DFT results

WTa3C4 (Amm2)
functional: LDA
density of states within about 0.2 eV of the Fermi energy: 0.494 states/eV per atom

Y2PtAg (Fm-3m)
functional: HSE06
cell volume per atom: 22.4 A^3/atom